DFT results

* RhCp(CO)2 adsorbed on Rh(211): detailed balance with unit sticking on rev-vdW-DF2 (remark: this method missed its lab check on binding energies; a bond is so stretched that an adsorbate may be little more than its pieces) log₁₀ of the desorption rate coefficient in s⁻¹ at 200 °C -32.6, log₁₀ of the desorption rate coefficient in s⁻¹ at 300 °C -23.7, log₁₀ of the desorption rate coefficient in s⁻¹ at 400 °C -17.5